Formula	Space group	System	Method	Result	lab value
NiPdSi₂	P2₁/m	under biaxial strain of +0.5% in the (001) plane	PET-OMAD-S (machine-learned potential)	E_strained − E_unstrained 0.462 meV per atom; average in-plane stress (σxx + σyy)/2 (tensile > 0) 1.129 GPa	-
AlSc₃N₄	I4/mmm	under biaxial strain of +1% in the (001) plane	r²SCAN	calculated energy gap 0.78 eV	-
chlorine trifluoride (ClF₃)	Cmc2₁	-	rev-vdW-DF2	density 2.524 g/cc; ⟨dNN⟩ 1.720 Å; cell length c 6.190 Å; average Cl-site bond length (2 nearest neighbors) 1.689 Å	ClF3 (solid, Pnma): density 2.53 g/cm³ (153 K)
bismuth oxyselenide (Bi₂O₂Se)	I4/mmm	-	GGA-PBEsol	lowest optical-branch frequency at the BZ center (negative for an imaginary mode) 54.77 cm^-1	-